- MgPH (Pnma): HSE06 hybrid DFT calculated minimum direct band gap 3.14 eV, crystallographic density D_x 1.65 g/cm3
- CuZrNS (R-3m): HSE06 hybrid DFT calculated minimum direct band gap 2.45 eV